Simulation summary

Formula  System  Theory  Remark  Result
reaction MoH2(EtCp)2* → MoH2(cyclo[C(CH2CH2)CHCHCHCH])(EtCp)* + H* on Mo(110) precovered with 9.1 H per nm²  surface cell area 1.75 nm²  harmonic transition-state theory on r2SCAN+rVV10//rev-vdW-DF2  the same calculation in rev-vdW-DF2 missed its lab check on clean surfaces' barriers; may be too fast, as any rise to the separated fragments isn't counted  log10 γ (reaction probability per gas-phase collision with the surface, no blocking by the layer, 300 °C) 0.0
reaction Ru(cod)(CO)3* → Ru(cyclo[CCH2CH2CHCHCH2CH2CH])(CO)3* + H* on Ru(0001) precovered with 10.1 H per nm²  1.59 nm² cell, cod: 1,5-cyclooctadiene  harmonic transition-state theory on rev-vdW-DF2  this method missed its lab check on clean surfaces' barriers; the barrier may be far too high, as the path may not begin at the reactant's lowest pose; the search may have missed a lower arrangement of the layer; only an estimate, as no saddle converged; may be too fast, as any rise to the separated fragments isn't counted  log10 γ (reaction probability per gas-phase collision with the surface, no blocking by the layer, 300 °C) 0.0
N2H4* → 2 NH2* step on the Ir(111) surface at an EtCp precoverage of 1.2 per nm²  surface cell area 1.61 nm²  harmonic transition-state theory on optB88-vdW//rev-vdW-DF2  the same calculation in rev-vdW-DF2 missed its lab check on clean surfaces' barriers; any barrier to entering the layer is left out  log10 γ (reaction probability per gas-phase collision with the surface, no blocking by the layer, 300 °C) 0.0
Si2Cl6(ads) → SiCl2SiCl3(ads) + Cl(ads) on Si-terminated CoSi2(111), acac-precovered at 3.4 nm⁻²  1.49 nm² cell, acac: acetylacetonate  harmonic transition-state theory on RPBE//rev-vdW-DF2  the layer has a lower arrangement that the search missed; counts from the reactant's rearranged layer; the top may be too high, as its layer is in a higher form than the reactant's; the barrier may be too low, as DFT didn't follow the whole path; may be too fast, as any rise to the separated fragments isn't counted  log10 γ (reaction probability per gas-phase collision with the surface, no blocking by the layer, 300 °C) -22.6
the reaction Al(CH3CH(CH2)CH3)3* → Al(CH3CH(CH2)CH3)2* + CH3CH(CH2)CH3* on Al-terminated θ-CuAl2(001) precovered with 1.6 dmap per nm²  1.83 nm² cell, dmap: 1-dimethylamino-2-propoxide  harmonic transition-state theory on optB88-vdW//rev-vdW-DF2  the same calculation in rev-vdW-DF2 missed its lab check on clean surfaces' barriers; the surface itself rearranges; the layer rearranges into a higher form than its reference, and a lower one may exist; may be too fast, as any rise to the separated fragments isn't counted  log10 γ (reaction probability per gas-phase collision with the surface, no blocking by the layer, 300 °C) -0.1
decomposition of TaF5* to TaF4* + F* over aluminum-terminated Al3Ta(110) with preadsorbed tantalum (17.9 atoms/nm²)  surface cell area 1.4 nm²  harmonic transition-state theory on rev-vdW-DF2  this method missed its lab check on clean surfaces' barriers; may be too fast, as any rise to the separated fragments isn't counted  log10 of the reactive sticking coefficient at 300 °C 0.0
NbI5* → NbI4* + I* over Si-terminated NbSi2(10-12) in the presence of 6.5 CH3 per nm²  surface cell area 1.53 nm²  harmonic transition-state theory on r2SCAN+rVV10//rev-vdW-DF2  the same calculation in rev-vdW-DF2 missed its lab check on clean surfaces' barriers; the barrier may be far too high, as the path may not begin at the reactant's lowest pose; the surface itself rearranges; the layer rearranges into a higher form than its reference, and a lower one may exist; may include a further rebuilding of the surface; may be too fast, as any rise to the separated fragments isn't counted  log10 γ (reaction probability per gas-phase collision with the surface, no blocking by the layer, 300 °C) -15.5
the reaction SiH2I2* → SiH2I* + I* on Ru/Si-terminated CsCl-type RuSi(110) precovered with 12.3 O per nm²  0.97 nm² cell  harmonic transition-state theory on r2SCAN+rVV10//rev-vdW-DF2  the same calculation in rev-vdW-DF2 missed its lab check on clean surfaces' barriers; the layer has a lower arrangement that the search missed; the surface itself rearranges; counts from the reactant's rearranged layer; the search may have missed a lower arrangement of the layer; may include a further rebuilding of the surface  log10 γ (reaction probability per gas-phase collision with the surface, no blocking by the layer, 300 °C) -11.0
reaction I2* → 2 I* on Si-terminated MnP-type RhSi(011) (axes b < a < c) precovered with 8.8 Cl per nm²  surface cell area 1.58 nm²  harmonic transition-state theory on optB88-vdW//rev-vdW-DF2  the same calculation in rev-vdW-DF2 missed its lab check on clean surfaces' barriers; the saddle has no imaginary mode on a rigid slab; any barrier to entering the layer is left out  log10 γ (reaction probability per gas-phase collision with the surface, no blocking by the layer, 300 °C) -3.1
reaction Si2Cl6* → 2 SiCl3* on Ni/Si-terminated NiSi(111) precovered with 1.9 dmap per nm²  1.54 nm² cell, dmap: 1-dimethylamino-2-propoxide  harmonic transition-state theory on RPBE//rev-vdW-DF2  the layer has a lower arrangement that the search missed; only an estimate, as no saddle converged; may be too fast, as any rise to the separated fragments isn't counted  log10 γ (reaction probability per gas-phase collision with the surface, no blocking by the layer, 300 °C) -28.1
SiH2I2* → SiH2I* + I* over Si-terminated TaSi2(10-12) in the presence of 7.9 CH3 per nm²  surface cell area 1.53 nm²  harmonic transition-state theory on r2SCAN+rVV10//rev-vdW-DF2  the same calculation in rev-vdW-DF2 missed its lab check on clean surfaces' barriers; the layer has a lower arrangement that the search missed; the surface itself rearranges; a lower path, on which other bonds change too, may exist; the barrier may be too low, as DFT didn't follow the whole path  log10 γ (reaction probability per gas-phase collision with the surface, no blocking by the layer, 300 °C) -19.5
SiHCl3* scission to SiCl3* + H* on Si-terminated IrSi (011) (axis convention b < a < c) precovered by 7.6 Si nm⁻²  surface cell area 1.57 nm²  harmonic transition-state theory on RPBE//rev-vdW-DF2  may be too fast, as any rise to the separated fragments isn't counted  log10 of the reactive sticking coefficient at 300 °C -9.8
decomposition of MoO2Cl2* to MoO2Cl* + Cl* over silicon-terminated Mo3Si(110) with preadsorbed molybdenum (17.7 atoms/nm²)  surface cell area 1.35 nm²  harmonic transition-state theory on r2SCAN+rVV10//rev-vdW-DF2  the same calculation in rev-vdW-DF2 missed its lab check on clean surfaces' barriers; may be too fast, as any rise to the separated fragments isn't counted  log10 of the reactive sticking coefficient at 300 °C 0.0
the reaction CH3OH* → CH2OH* + H* on Rh(211) precovered with 1.7 (Cp) per nm²  1.78 nm² cell  harmonic transition-state theory on rev-vdW-DF2  this method missed its lab check on clean surfaces' barriers; the search may have missed a lower arrangement of the layer; any barrier to entering the layer is left out  log10 γ (reaction probability per gas-phase collision with the surface, no blocking by the layer, 300 °C) -1.6
W(CH3)6* dissociation to W(CH2)(CH3)5* + H* over Si-precovered, Si-terminated tetragonal WSi2(112) (14.5 adatoms/nm²)  surface cell area 1.24 nm²  harmonic transition-state theory on optB88-vdW//rev-vdW-DF2  the same calculation in rev-vdW-DF2 missed its lab check on clean surfaces' barriers; the search may have missed a lower arrangement of the layer; a lower path, on which other bonds change too, may exist; the barrier may be too low, as DFT didn't follow the whole path; may be too fast, as any rise to the separated fragments isn't counted  log10 of the reactive sticking coefficient at 300 °C -13.3
cleavage of Si2Cl6* into SiCl2SiCl3* + Cl* on a δ-Ni2Si(100) slab (cell axes b < a < c) terminated by Ni and pre-covered by 13.4 Si per nm²  surface cell area 1.05 nm²  harmonic transition-state theory on RPBE//rev-vdW-DF2  the saddle is mainly another motion than the bond's breaking; may be too fast, as any rise to the separated fragments isn't counted  log10 of the reactive sticking coefficient at 300 °C -16.6
surface reaction AlH(CH3)2* → Al(CH3)2* + H* on NiAl (110), Al/Ni-terminated, carrying 3.0 EtCp per nm² beforehand  surface cell area 1.64 nm²  harmonic transition-state theory on optB88-vdW//rev-vdW-DF2  the same calculation in rev-vdW-DF2 missed its lab check on clean surfaces' barriers; the layer rearranges into a higher form than its reference, and a lower one may exist; any barrier to entering the layer is left out  log10 γ (reaction probability per gas-phase collision with the surface, no blocking by the layer, 300 °C) 0.0
the reaction SiCl4* → SiCl3* + Cl* on Si-terminated PtSi(011) (axes b < a < c) precovered with 17.7 Pt per nm²  1.58 nm² cell  harmonic transition-state theory on RPBE//rev-vdW-DF2  the saddle is mainly another motion than the bond's breaking; may be too fast, as any rise to the separated fragments isn't counted  log10 of the reactive sticking coefficient at 300 °C -10.2
reaction Al(CH3)3* → Al(CH3)2* + CH3* on Al-terminated γ-TiAl(110) precovered with 8.8 Cl per nm²  surface cell area 1.37 nm²  harmonic transition-state theory on rev-vdW-DF2  this method missed its lab check on clean surfaces' barriers; the layer has a lower arrangement that the search missed; the surface itself rearranges; counts from the reactant's rearranged layer; the search may have missed a lower arrangement of the layer; may include a further rebuilding of the surface; the layer is metastable; any barrier to entering the layer is left out  log10 γ (reaction probability per gas-phase collision with the surface, no blocking by the layer, 300 °C) -3.2
the reaction SiH3Cl* → SiH2Cl* + H* on Si-terminated C54-TiSi2(111) precovered with 8.8 Br per nm²  1.36 nm² cell  harmonic transition-state theory on r2SCAN+rVV10//rev-vdW-DF2  the same calculation in rev-vdW-DF2 missed its lab check on clean surfaces' barriers; the layer has a lower arrangement that the search missed; the barrier may be too high, as the path starts above the reactants' lowest state; the surface itself rearranges; counts from the reactant's rearranged layer; the top may be too high, as its layer is in a higher form than the reactant's; the search may have missed a lower arrangement of the layer; may include a further rebuilding of the surface; the layer is metastable  log10 γ (reaction probability per gas-phase collision with the surface, no blocking by the layer, 300 °C) -19.5
the reaction AlH3(N(CH3)3)* → AlH3* + N(CH3)3* on Al/Ir-terminated IrAl(110) precovered with 6.8 Cl per nm²  1.02 nm² cell  harmonic transition-state theory on rev-vdW-DF2  this method missed its lab check on clean surfaces' barriers; any barrier to entering the layer is left out; may be too fast, as any rise to the separated fragments isn't counted  log10 γ (reaction probability per gas-phase collision with the surface, no blocking by the layer, 300 °C) 0.0
the reaction Ru(dmbd)(CO)3* → Ru(CH3C(CH2)C(CH2)CH2)(CO)3* + H* on Al-terminated RuAl(100) precovered with 22.3 Ru per nm²  1.61 nm² cell, dmbd: 2,3-dimethylbutadiene  harmonic transition-state theory on optB88-vdW//rev-vdW-DF2  the same calculation in rev-vdW-DF2 missed its lab check on clean surfaces' barriers; the search may have missed a lower arrangement of the layer; may be too fast, as any rise to the separated fragments isn't counted  log10 of the reactive sticking coefficient at 300 °C 0.0
splitting of surface-bound SiHCl3 into adsorbed SiHCl2 and one chlorine adatom on the silicon-terminated (112) face of tetragonal MoSi2 precovered with 14.5 fluorine atoms per square nanometer  surface cell area 1.24 nm²  harmonic transition-state theory on RPBE//rev-vdW-DF2  the layer has a lower arrangement that the search missed; the surface itself rearranges; the layer rearranges into a higher form than its reference, and a lower one may exist; may include a further rebuilding of the surface  log10 γ (reaction probability per gas-phase collision with the surface, no blocking by the layer, 300 °C) -43.8